When the band of the Hf-Cl stretch of Cl bonded to Hf (one mode per cell) at the reacting site after the step O-HfCl3* + H → O-HfCl2* + HCl (earlier: HfCl4 binds at O-H and loses Cl as HCl) on α-cristobalite SiO2(101) surface with 4.9 single silanol groups per nm² (1.6 nm² cell) is calculated with rev-vdW-DF2 (remark: not checked against measurements; the product may have lower forms; less sure, as it couples to atoms that were held), the out-of-plane IR intensity per cell is 5.4 km/mol.